First-principles data

Within rMS-RPBEl, Ga₃Ru₇ (C2/m) is found to have a density of electronic states g(E) within roughly 0.2 eV on either side of the Fermi level of 0.749 states/eV per atom.